Formula; Space group; System; Method; Remark; E_form [eV]
InPd₂Yb₂; P4/mbm; neutral Yb_In, 40-atom cell, μ_i = μ_i(pure element); DFT-r2SCAN; doubtful; 0.36